Computed values

Calculations on the (100) surface of MnTa2O6 (space group P42/mnm) (slab: large) with the study of adsorption in HSE06 (starting from r2SCAN's structures) yield an adsorption energy E_ads of CO calculated with the HSE06 hybrid functional of -0.40 eV.

With the study of adsorption in HSE06 (starting from r2SCAN+rVV10's structures), we obtain for monoclinic AgCd3Pd(PO4)3(110) surface (space group #15) (slab: large) an adsorption energy E_ads of CO calculated with the HSE06 hybrid functional of -0.89 eV.

With the study of adsorption in HSE06 (starting from r2SCAN+rVV10's structures), we obtain for orthorhombic cobalt phosphoselenide(001) surface (space group #61) (slab: large) an adsorption energy E_ads of CO calculated with the HSE06 hybrid functional of -1.25 eV.

Calculations on hexagonal NaCuTe(11-24) surface (space group #194) with the study of adsorption in HSE06 (starting from r2SCAN's structures) yield an adsorption energy E_ads of CO calculated with the HSE06 hybrid functional of -0.55 eV.